Calculations on aqueous Cd-S scission with HCl as the etching species (Cd(OH)(H2O)2-SH cluster for CdS) (microsolvated by 3 additional H2O, c(preassociated etchant) = 1 mol/L, entering ligand first adds to the metal center) with r2SCAN-D4/SMD//B3LYP-D4 (remark: this method missed its lab check; includes the metal's uptake of water; the metal may hold too few waters) yield a relative Gibbs energy of the pre-reactive complex (25 °C, separated reactants as zero) of -68.6 kJ/mol, a free energy of the Cd–Cl bond-forming transition state TS1 relative to the isolated reactants at 25 °C of -61.9 kJ/mol, a G(intermediate) − G(separated reactants) at 25 °C (bond intact, new non-aqua ligand on the metal) of -84.2 kJ/mol, a G_rel(TS2) at 25 °C (Cd–S bond rupture, isolated reactants = 0) of -25.9 kJ/mol and a Gibbs free energy of the product complex relative to the separated reactants at 25 °C of -31.0 kJ/mol.

With ωB97M-V/C-PCM//B3LYP-D4, we obtain for aqueous-phase scission of the silicon–oxygen bond in SiF3-OSi(OH)3 (a molecular model for SiO2) by the F⁻ ion (6 additional explicit water molecules, 1 M etchant, associative mechanism) (remark: this method missed its lab check) a relative Gibbs energy of the pre-reactive complex (25 °C, separated reactants as zero) of -6.3 kJ/mol, a free energy of the Si–F bond-forming transition state TS1 relative to the isolated reactants at 25 °C of 6.0 kJ/mol, a Gibbs free energy of the first intermediate (adduct) relative to the separated reactants at 25 °C of -49.2 kJ/mol, a ΔG_TS2 relative to the free reactants (Si-O bond forming, T = 25 °C) of -31.4 kJ/mol, a ΔG(IM2) relative to isolated reactants (adduct, T = 25 °C) of -48.4 kJ/mol and a ΔG(INT3, adduct) vs. separated reactants at 25 °C of -20.1 kJ/mol.

Calculations on the aqueous oxidation of the Zn-Te bond of Zn(OH)(H2O)2-TeH (a cluster model of ZnTe) by H2O2 (3 further explicit waters, etchant at 1 mol/L, multistep oxidation) with LC-ωPBE-D3(BJ)/SMD//B3LYP-D4 (remark: this method missed its lab check; includes the metal's uptake of water; the metal may hold too few waters) yield a relative Gibbs energy of the pre-reactive complex (25 °C, separated reactants as zero) of -2.1 kJ/mol, a G_rel of the Zn–O bond-forming, H-transfer transition state TS1 (25 °C, zero at separated reactants) of 33.8 kJ/mol, a G(intermediate) − G(separated reactants) at 25 °C (bond intact, new non-aqua ligand on the metal) of 2.0 kJ/mol, a free energy of the second transition state (formation of the Te-O bond, cleavage of the Zn-Te and O-O bonds and hydrogen transfer) with respect to the isolated reactants at 25 °C of 118.8 kJ/mol and a Gibbs free energy of the product complex relative to the separated reactants at 25 °C of -195.2 kJ/mol.

With r2SCAN-D4/SMD//B3LYP-D4, we obtain for the aqueous cleavage of the Si-O bond of Si(C6H5)(OH)2-OSiH3 (a cluster model of a low-k film or a silane's monolayer) by H3PO4 (3 further explicit waters, etchant at 1 mol/L, associative path) (remark: this method missed its lab check) a relative Gibbs energy of the pre-reactive complex (25 °C, separated reactants as zero) of 9.1 kJ/mol, a Gibbs free energy of the first intermediate (adduct) relative to the separated reactants at 25 °C of 46.9 kJ/mol, a relative Gibbs energy of TS2 (hydrogen transfer, 25 °C, separated reactants as zero) of 57.4 kJ/mol, a ΔG(IM2) relative to isolated reactants (adduct, T = 25 °C) of 57.6 kJ/mol, a ΔG‡ for Si-O bond cleavage via TS3 measured from the separated reactants at 25 °C of 66.1 kJ/mol and a Gibbs free energy of the product complex relative to the separated reactants at 25 °C of 14.2 kJ/mol.

With r2SCAN-D4/SMD//B3LYP-D4, we obtain for aqueous-phase silicon–nitrogen bond hydrolysis assisted by H3PO4 in silicon nitride modeled as the SiF3-NHSi(OH)3 cluster (3 additional explicit water molecules, 1 M etchant, associative mechanism) (remark: this method missed its lab check) a relative Gibbs energy of the pre-reactive complex (25 °C, separated reactants as zero) of 8.1 kJ/mol, a free energy of the Si–O bond-forming transition state TS1 relative to the isolated reactants at 25 °C of 23.2 kJ/mol, a Gibbs free energy of the first intermediate (adduct) relative to the separated reactants at 25 °C of 1.4 kJ/mol, a relative Gibbs energy of TS2 (hydrogen transfer, 25 °C, separated reactants as zero) of 12.5 kJ/mol, a ΔG(IM2) relative to isolated reactants (adduct, T = 25 °C) of -20.2 kJ/mol and a relative Gibbs energy of the third transition state (Si-O bond formation, 25 °C, separated reactants = 0) of -3.4 kJ/mol.

Calculations on HF2⁻-mediated Si–O bond scission in the SiO2 model cluster SiF3-OSi(OH)3 in water (6 additional explicit water molecules, 1 M etchant, associative mechanism) with ωB97M-V/C-PCM//B3LYP-D4 (remark: this method missed its lab check) yield a relative Gibbs energy of the pre-reactive complex (25 °C, separated reactants as zero) of 13.0 kJ/mol, a free energy of the Si–F bond-forming transition state TS1 relative to the isolated reactants at 25 °C of 17.5 kJ/mol, a Gibbs free energy of the first intermediate (adduct) relative to the separated reactants at 25 °C of -25.4 kJ/mol, a relative Gibbs energy of TS2 (Si-F formation and H transfer, 25 °C, separated reactants = 0) of 0.7 kJ/mol, a ΔG(IM2) relative to isolated reactants (adduct, T = 25 °C) of -30.6 kJ/mol and a ΔG(INT3, adduct) vs. separated reactants at 25 °C of -44.4 kJ/mol.

Calculations on the aqueous-phase hydrolysis of the In-As linkage by water in the In(OH)2(H2O)-AsH2 cluster representing InAs (hydrolysis, 1 extra explicit water, pure water) with PBE0-D3(BJ)/SMD//B3LYP-D4 (remark: this method missed its lab check; includes the metal's uptake of water; the metal may hold too few waters) yield a relative Gibbs energy of the pre-reactive complex (25 °C, separated reactants as zero) of -7.4 kJ/mol, a ΔG(TS1) relative to reactants at infinite separation, 3 H transfers, 25 °C of 87.6 kJ/mol, a G(intermediate) − G(separated reactants) at 25 °C (bond intact, no new metal-bound group other than water) of 54.9 kJ/mol and a G_rel(TS2) at 25 °C (In–As bond rupture, isolated reactants = 0) of 73.0 kJ/mol.

Calculations on aqueous Ti-O scission with H3PO4 as the etching species (Ti(OH)F2-OTi(OH)3 cluster for TiO2) (pathway with the entering group first bound to the metal, at 1 M etchant with 3 more explicit waters) with PBE0-D3(BJ)/SMD//B3LYP-D4 (remark: this method missed its lab check; includes the metal's uptake of water; the metal may hold too few waters; forms with a further bridge, which can be much lower, were left out) yield a relative Gibbs energy of the pre-reactive complex (25 °C, separated reactants as zero) of -17.0 kJ/mol, a free energy of the Ti–O bond-forming transition state TS1 relative to the isolated reactants at 25 °C of -0.5 kJ/mol, a Gibbs energy change at 25 °C from the separated reactants to the first intermediate (bond uncleaved, metal bearing a new group other than water) of -45.4 kJ/mol, a ΔG_TS2 relative to the free reactants (Ti-O bond forming, T = 25 °C) of -24.6 kJ/mol, a second-intermediate free energy referenced to the free reactants (bond not yet broken, entering group other than water bonded to the metal, 25 °C) of -41.8 kJ/mol and a Gibbs free energy of TS3 (2 H transfers) relative to the separated reactants at 25 °C of 6.1 kJ/mol.